Relaxed structures from a DFT study of interstitial Li at the As core of the Lomer edge dislocation in GaAs (F-43m)

They can include metastable forms and reference structures, such as a clean host or a free molecule. Learned potentials proposed many of the starting structures, and made any amorphous part.

The defect in the dipole's cell (As280Ga280Li, charge +1), relaxed in r2SCAN:
561
Lattice="19.9079 -20.1493 -2.0116 19.9108 20.1493 1.9971 0 0 16.0337" pbc="T T T"
Ga 19.955 -18.004 -0.007
As 22.045 -16.566 -0.008
As 18.079 -16.51 -0.008
Ga 24.429 -12.286 -0.009
Ga 20.439 -12.249 -0.008
Ga 16.545 -12.138 -0.006
Ga 12.631 -11.973 -0.005
As 26.509 -10.886 -0.011
As 18.532 -10.753 -0.007
As 22.452 -10.813 -0.009
As 10.615 -10.671 -0.004
As 14.638 -10.676 -0.006
Ga 8.634 -6.674 -0.003
Ga 12.597 -6.673 -0.005
Ga 16.495 -6.564 -0.006
Ga 20.363 -6.477 -0.008
Ga 24.37 -6.471 -0.009
Ga 28.459 -6.393 -0.013
Ga 32.591 -6.393 -0.014
As 10.615 -5.36 -0.004
As 6.728 -5.223 -0.003
As 14.503 -5.224 -0.005
As 18.353 -5.037 -0.008
As 22.314 -5.028 -0.009
As 26.356 -4.976 -0.015
As 34.695 -4.976 -0.017
As 30.525 -4.874 -0.032
Ga 9.399 -1.238 -0.004
Ga 11.833 -1.238 -0.004
Ga 5.556 -0.823 -0.002
Ga 15.675 -0.823 -0.007
Ga 1.546 -0.744 -0.001
Ga 19.685 -0.744 -0.008
Ga 23.713 -0.701 -0.014
Ga 37.338 -0.701 -0.018
Ga 27.775 -0.616 -0.033
Ga 33.275 -0.615 -0.034
As 19.559 -19.404 1.998
Ga 18.294 -15.093 1.998
Ga 22.258 -15.142 1.996
As 20.33 -13.672 1.996
As 24.346 -13.738 1.995
As 16.48 -13.516 1.999
Ga 18.528 -9.36 1.998
Ga 22.451 -9.368 1.995
Ga 26.495 -9.4 1.994
Ga 10.615 -9.328 2
Ga 14.626 -9.33 1.999
As 8.607 -8.015 2.001
As 12.624 -8.015 1.999
As 16.577 -7.932 1.998
As 20.469 -7.899 1.996
As 24.462 -7.93 1.994
As 28.51 -7.882 1.993
Ga 10.615 -4.029 2
Ga 6.847 -3.863 2.001
Ga 14.385 -3.863 1.999
Ga 18.157 -3.626 1.997
Ga 22.122 -3.6 1.995
Ga 26.188 -3.539 1.994
Ga 34.862 -3.539 1.992
Ga 30.527 -3.448 1.993
As 8.791 -2.511 2
As 12.439 -2.512 2
As 5.122 -2.214 2.003
As 16.109 -2.213 1.998
As 20.046 -2.148 1.997
As 24.051 -2.114 1.995
As 36.999 -2.115 1.991
As 28.22 -2.014 1.994
As 32.831 -2.014 1.992
Li 30.518 -0.344 1.993
Ga 8.183 1.909 2.002
Ga 13.049 1.909 1.998
Ga 4.056 2.097 2.004
Ga 17.177 2.097 1.997
Ga 21.186 2.145 1.996
Ga 25.118 2.212 1.996
Ga 35.933 2.213 1.99
Ga 28.781 2.711 1.994
Ga 32.269 2.71 1.992
As 10.616 3.106 2
As 6.24 3.467 2.002
As 14.992 3.466 1.998
As 19.095 3.583 1.997
As 23.061 3.639 1.996
As 26.755 3.943 1.994
As 34.295 3.942 1.992
As 30.525 4.289 1.993
Ga 8.599 7.715 2.001
Ga 12.635 7.715 1.999
Ga 16.712 7.863 1.998
Ga 20.703 7.9 1.997
Ga 24.596 8.011 1.995
Ga 28.511 8.176 1.994
As 10.617 9.24 1.999
As 14.632 9.263 1.998
As 18.689 9.336 1.998
As 22.609 9.397 1.995
As 26.503 9.472 1.995
Ga 24.647 13.586 1.995
Ga 16.773 13.678 2
Ga 20.779 13.672 1.997
As 18.828 15.122 1.997
As 22.789 15.112 1.996
Ga 19.955 -18.004 4.003
As 22.045 -16.566 4
As 18.078 -16.511 4.002
Ga 24.429 -12.286 3.999
Ga 20.439 -12.249 4.001
Ga 16.546 -12.138 4.004
Ga 12.631 -11.973 4.006
As 26.51 -10.886 3.999
As 18.532 -10.753 4.002
As 22.453 -10.812 3.999
As 10.615 -10.671 4.005
As 14.638 -10.676 4.003
Ga 8.634 -6.674 4.006
Ga 12.597 -6.673 4.003
Ga 16.495 -6.564 4.003
Ga 20.363 -6.477 4
Ga 24.37 -6.471 3.998
Ga 28.46 -6.393 3.999
Ga 32.591 -6.394 3.999
As 10.615 -5.36 4.004
As 6.728 -5.223 4.005
As 14.503 -5.224 4.003
As 18.353 -5.037 4.001
As 22.314 -5.028 4.001
As 26.356 -4.976 4.003
As 34.695 -4.976 4.001
As 30.526 -4.874 4.018
Ga 9.399 -1.237 4.004
Ga 11.833 -1.238 4.005
Ga 5.556 -0.823 4.007
Ga 15.675 -0.822 4.002
Ga 1.546 -0.744 4.008
Ga 19.685 -0.744 4.002
Ga 23.713 -0.701 4.004
Ga 37.338 -0.701 3.999
Ga 27.776 -0.616 4.02
Ga 33.275 -0.615 4.018
As 7.75 0.529 4.006
As 13.481 0.53 4.003
As 3.679 0.694 4.008
As 17.552 0.694 4.001
As 21.58 0.745 4.001
As 25.606 0.823 4.001
As 35.446 0.823 3.995
As 29.268 1.357 4.001
As 31.781 1.356 4
Ga 10.616 4.631 4.004
Ga 6.402 4.908 4.006
Ga 14.831 4.908 4.003
Ga 18.883 5.007 4.002
Ga 22.848 5.056 4.002
Ga 26.676 5.315 4.001
Ga 34.376 5.315 3.999
Ga 30.526 5.589 3.999
As 8.581 6.212 4.005
As 12.651 6.212 4.004
As 16.795 6.411 4.002
As 20.811 6.477 4.001
As 24.661 6.634 4
As 28.514 6.841 3.999
As 32.537 6.841 3.997
Ga 10.617 10.74 4.004
Ga 14.647 10.749 4.003
Ga 18.692 10.781 4.002
Ga 22.614 10.79 4
Ga 26.516 10.818 3.999
As 16.68 12.219 4.003
As 20.672 12.25 4.001
As 24.565 12.217 3.999
As 12.632 12.267 4.004
Ga 19.02 16.549 4.002
Ga 22.985 16.523 4.001
As 21.096 18.001 4.001
As 19.559 -19.405 6.006
Ga 18.294 -15.093 6.006
Ga 22.258 -15.142 6.005
As 20.33 -13.672 6.005
As 24.346 -13.738 6.004
As 16.478 -13.518 6.007
Ga 18.529 -9.359 6.006
Ga 22.451 -9.367 6.003
Ga 26.496 -9.398 6.003
Ga 10.615 -9.329 6.009
Ga 14.625 -9.331 6.007
As 8.607 -8.015 6.01
As 12.623 -8.015 6.008
As 16.577 -7.932 6.007
As 20.469 -7.899 6.005
As 24.463 -7.929 6.003
As 28.509 -7.88 6.006
Ga 10.616 -4.028 6.008
Ga 6.847 -3.863 6.009
Ga 14.385 -3.863 6.008
Ga 18.156 -3.625 6.005
Ga 22.122 -3.598 6.005
Ga 26.209 -3.52 6.007
Ga 34.842 -3.521 6.005
Ga 30.526 -3.356 6.007
As 8.792 -2.51 6.008
As 12.439 -2.512 6.009
As 5.123 -2.214 6.011
As 16.108 -2.213 6.006
As 20.044 -2.148 6.006
As 24.051 -2.118 6.006
As 36.999 -2.118 6.001
As 28.216 -2.023 6.007
As 32.836 -2.024 6.005
Ga 8.183 1.909 6.01
Ga 13.049 1.909 6.007
Ga 4.056 2.097 6.012
Ga 17.177 2.097 6.005
Ga 21.186 2.146 6.006
Ga 25.12 2.209 6.013
Ga 35.932 2.209 6.007
Ga 28.786 2.696 6.034
Ga 32.264 2.695 6.032
As 10.616 3.106 6.009
As 6.24 3.467 6.01
As 14.992 3.466 6.007
As 19.095 3.583 6.006
As 23.063 3.638 6.006
As 26.761 3.935 6.002
As 34.29 3.935 6
As 30.526 4.279 5.999
Ga 8.599 7.715 6.009
Ga 12.635 7.715 6.008
Ga 16.712 7.863 6.007
Ga 20.703 7.9 6.006
Ga 24.595 8.011 6.005
Ga 28.511 8.176 6.004
As 10.617 9.24 6.009
As 14.631 9.263 6.008
As 18.689 9.336 6.007
As 22.609 9.397 6.004
As 26.503 9.472 6.004
Ga 24.647 13.586 6.003
Ga 16.773 13.678 6.006
Ga 20.779 13.672 6.006
As 18.828 15.121 6.007
As 22.789 15.112 6.005
Ga 19.955 -18.003 8.01
As 22.046 -16.566 8.009
As 18.078 -16.511 8.009
Ga 24.43 -12.285 8.008
Ga 20.439 -12.249 8.009
Ga 16.545 -12.139 8.011
Ga 12.63 -11.976 8.012
As 26.51 -10.885 8.008
As 18.532 -10.753 8.01
As 22.453 -10.812 8.007
As 10.615 -10.673 8.013
As 14.637 -10.678 8.011
Ga 8.634 -6.673 8.014
Ga 12.597 -6.673 8.012
Ga 16.495 -6.563 8.011
Ga 20.363 -6.476 8.009
Ga 24.372 -6.47 8.007
Ga 28.465 -6.379 8.006
Ga 32.586 -6.379 8.005
As 10.615 -5.36 8.013
As 6.728 -5.223 8.014
As 14.503 -5.223 8.012
As 18.353 -5.037 8.01
As 22.315 -5.028 8.009
As 26.353 -4.976 8.008
As 34.698 -4.976 8.006
As 30.525 -4.853 8.007
Ga 9.399 -1.237 8.013
Ga 11.833 -1.238 8.013
Ga 5.556 -0.823 8.015
Ga 15.675 -0.822 8.01
Ga 1.546 -0.743 8.017
Ga 19.685 -0.743 8.01
Ga 23.717 -0.698 8.01
Ga 37.334 -0.698 8.006
Ga 27.804 -0.62 8.011
Ga 33.247 -0.62 8.009
As 7.75 0.53 8.015
As 13.48 0.53 8.011
As 3.679 0.694 8.017
As 17.552 0.695 8.009
As 21.581 0.745 8.009
As 25.615 0.816 8.011
As 35.437 0.817 8.005
As 29.281 1.336 8.013
As 31.77 1.336 8.011
Ga 10.616 4.631 8.013
Ga 6.402 4.909 8.015
Ga 14.831 4.908 8.011
Ga 18.883 5.007 8.01
Ga 22.847 5.055 8.01
Ga 26.677 5.31 8.009
Ga 34.375 5.31 8.007
Ga 30.526 5.581 8.009
As 8.581 6.212 8.014
As 12.651 6.212 8.013
As 16.794 6.411 8.011
As 20.811 6.477 8.01
As 24.662 6.632 8.008
As 28.515 6.837 8.006
As 32.536 6.837 8.004
Ga 10.617 10.742 8.013
Ga 14.646 10.751 8.013
Ga 18.691 10.782 8.01
Ga 22.613 10.79 8.009
Ga 26.516 10.818 8.008
As 16.679 12.22 8.011
As 20.672 12.25 8.01
As 24.565 12.217 8.008
As 12.633 12.269 8.016
Ga 22.986 16.524 8.009
Ga 19.021 16.552 8.012
As 21.098 18.001 8.01
As 19.559 -19.405 10.013
Ga 18.294 -15.093 10.012
Ga 22.258 -15.142 10.013
As 20.33 -13.672 10.013
As 24.346 -13.738 10.012
As 16.478 -13.517 10.015
Ga 18.529 -9.359 10.014
Ga 22.451 -9.367 10.012
Ga 26.498 -9.395 10.011
Ga 10.615 -9.329 10.016
Ga 14.625 -9.331 10.014
As 8.607 -8.015 10.018
As 12.623 -8.015 10.016
As 16.577 -7.932 10.015
As 20.469 -7.899 10.013
As 24.462 -7.929 10.011
As 28.511 -7.875 10.01
Ga 10.616 -4.028 10.017
Ga 6.847 -3.863 10.018
Ga 14.385 -3.863 10.016
Ga 18.156 -3.625 10.014
Ga 22.123 -3.597 10.012
Ga 26.213 -3.52 10.011
Ga 34.839 -3.52 10.009
Ga 30.526 -3.357 10.01
As 8.792 -2.511 10.017
As 12.439 -2.512 10.017
As 5.123 -2.214 10.02
As 16.108 -2.213 10.014
As 20.045 -2.148 10.013
As 24.053 -2.118 10.012
As 36.998 -2.118 10.007
As 28.218 -2.024 10.011
As 32.833 -2.024 10.009
Ga 8.184 1.909 10.019
Ga 13.048 1.909 10.015
Ga 4.056 2.097 10.021
Ga 17.177 2.098 10.014
Ga 21.186 2.146 10.013
Ga 25.122 2.209 10.013
Ga 35.93 2.21 10.007
Ga 28.789 2.685 10.011
Ga 32.262 2.685 10.009
As 10.616 3.106 10.017
As 6.241 3.467 10.019
As 14.991 3.467 10.015
As 19.095 3.583 10.014
As 23.063 3.637 10.013
As 26.766 3.933 10.011
As 34.285 3.933 10.009
As 30.526 4.276 10.01
Ga 8.599 7.716 10.018
Ga 12.634 7.716 10.017
Ga 16.712 7.864 10.015
Ga 20.703 7.9 10.013
Ga 24.596 8.01 10.012
Ga 28.511 8.173 10.011
As 10.617 9.242 10.018
As 14.631 9.264 10.017
As 18.688 9.337 10.015
As 22.61 9.396 10.012
As 26.504 9.471 10.012
Ga 24.647 13.586 10.012
Ga 16.771 13.679 10.016
Ga 20.778 13.673 10.014
As 18.827 15.122 10.015
As 22.789 15.112 10.013
Ga 19.955 -18.004 12.016
As 22.045 -16.566 12.017
As 18.078 -16.511 12.017
Ga 24.43 -12.285 12.016
Ga 20.44 -12.249 12.017
Ga 16.546 -12.138 12.018
Ga 12.631 -11.973 12.018
As 26.51 -10.885 12.014
As 18.532 -10.753 12.018
As 22.453 -10.812 12.016
As 10.615 -10.671 12.021
As 14.638 -10.676 12.019
Ga 8.634 -6.674 12.022
Ga 12.597 -6.673 12.02
Ga 16.495 -6.564 12.019
Ga 20.363 -6.476 12.017
Ga 24.372 -6.47 12.015
Ga 28.465 -6.378 12.014
Ga 32.586 -6.379 12.013
As 10.615 -5.36 12.021
As 6.728 -5.223 12.022
As 14.502 -5.223 12.02
As 18.353 -5.037 12.018
As 22.314 -5.028 12.016
As 26.353 -4.976 12.014
As 34.698 -4.976 12.012
As 30.525 -4.853 12.013
Ga 9.399 -1.237 12.021
Ga 11.833 -1.238 12.021
Ga 5.556 -0.823 12.024
Ga 15.675 -0.822 12.019
Ga 1.546 -0.743 12.024
Ga 19.685 -0.743 12.017
Ga 23.717 -0.698 12.014
Ga 37.334 -0.698 12.009
Ga 27.804 -0.62 12.011
Ga 33.248 -0.62 12.009
As 7.75 0.53 12.023
As 13.48 0.53 12.019
As 3.679 0.694 12.025
As 17.552 0.694 12.018
As 21.581 0.745 12.016
As 25.615 0.816 12.014
As 35.437 0.817 12.009
As 29.281 1.336 12.009
As 31.77 1.336 12.007
Ga 10.616 4.631 12.021
Ga 6.402 4.909 12.023
Ga 14.831 4.909 12.019
Ga 18.883 5.007 12.018
Ga 22.847 5.055 12.016
Ga 26.677 5.31 12.013
Ga 34.375 5.31 12.01
Ga 30.526 5.581 12.011
As 8.581 6.213 12.022
As 12.651 6.212 12.021
As 16.795 6.411 12.019
As 20.811 6.477 12.018
As 24.662 6.632 12.016
As 28.515 6.837 12.015
As 32.536 6.837 12.014
Ga 10.617 10.746 12.021
Ga 14.645 10.754 12.02
Ga 18.691 10.781 12.019
Ga 22.613 10.79 12.016
Ga 26.516 10.818 12.015
As 16.68 12.219 12.02
As 20.672 12.25 12.018
As 24.565 12.217 12.016
As 12.631 12.274 12.021
Ga 22.986 16.524 12.018
Ga 19.019 16.552 12.019
As 21.097 18.001 12.018
As 19.559 -19.404 14.022
Ga 18.294 -15.093 14.021
Ga 22.258 -15.142 14.021
As 20.33 -13.672 14.021
As 24.346 -13.738 14.02
As 16.48 -13.516 14.022
Ga 18.528 -9.36 14.023
Ga 22.451 -9.367 14.021
Ga 26.496 -9.398 14.018
Ga 10.615 -9.328 14.025
Ga 14.626 -9.33 14.023
As 8.606 -8.015 14.026
As 12.624 -8.015 14.024
As 16.577 -7.932 14.023
As 20.469 -7.899 14.021
As 24.463 -7.929 14.02
As 28.509 -7.88 14.015
Ga 10.616 -4.029 14.025
Ga 6.847 -3.863 14.026
Ga 14.385 -3.863 14.024
Ga 18.156 -3.626 14.022
Ga 22.122 -3.598 14.019
Ga 26.209 -3.52 14.014
Ga 34.842 -3.521 14.013
Ga 30.527 -3.356 14.012
As 8.792 -2.511 14.025
As 12.439 -2.512 14.026
As 5.123 -2.214 14.028
As 16.108 -2.213 14.023
As 20.044 -2.148 14.021
As 24.051 -2.118 14.018
As 36.999 -2.118 14.013
As 28.216 -2.024 14.015
As 32.836 -2.024 14.013
Ga 8.183 1.909 14.027
Ga 13.049 1.909 14.024
Ga 4.056 2.097 14.029
Ga 17.177 2.097 14.022
Ga 21.186 2.145 14.02
Ga 25.12 2.209 14.012
Ga 35.932 2.209 14.007
Ga 28.787 2.696 13.988
Ga 32.265 2.696 13.986
As 10.616 3.106 14.025
As 6.24 3.467 14.027
As 14.992 3.466 14.024
As 19.095 3.583 14.022
As 23.062 3.638 14.021
As 26.761 3.935 14.02
As 34.29 3.935 14.017
As 30.526 4.28 14.021
Ga 8.599 7.716 14.026
Ga 12.634 7.716 14.025
Ga 16.712 7.864 14.023
Ga 20.702 7.9 14.022
Ga 24.595 8.012 14.019
Ga 28.511 8.176 14.017
As 10.617 9.242 14.025
As 14.631 9.264 14.023
As 18.688 9.337 14.024
As 22.609 9.397 14.02
As 26.503 9.472 14.019
Ga 24.647 13.586 14.02
Ga 16.771 13.679 14.024
Ga 20.779 13.673 14.022
As 18.827 15.121 14.022
As 22.789 15.112 14.021
As 7.75 0.529 16.031
As 13.481 0.53 16.028
As 3.679 0.694 16.033
As 17.552 0.694 16.026
As 21.58 0.745 16.025
As 25.606 0.823 16.024
As 35.446 0.823 16.019
As 29.268 1.357 16.02
As 31.782 1.357 16.018
Ga 10.616 4.631 16.03
Ga 6.402 4.909 16.031
Ga 14.831 4.908 16.028
Ga 18.883 5.007 16.026
Ga 22.848 5.056 16.024
Ga 26.676 5.315 16.021
Ga 34.376 5.315 16.018
Ga 30.526 5.589 16.021
As 8.581 6.212 16.03
As 12.651 6.212 16.029
As 16.795 6.411 16.027
As 20.811 6.477 16.026
As 24.661 6.634 16.023
As 28.514 6.841 16.022
As 32.537 6.841 16.021
Ga 10.617 10.742 16.029
Ga 14.646 10.751 16.028
Ga 18.691 10.782 16.028
Ga 22.613 10.79 16.025
Ga 26.516 10.818 16.024
As 16.679 12.22 16.028
As 20.672 12.25 16.026
As 24.564 12.217 16.024
As 12.633 12.269 16.025
Ga 22.987 16.523 16.026
Ga 19.021 16.552 16.026
As 21.098 18.001 16.025
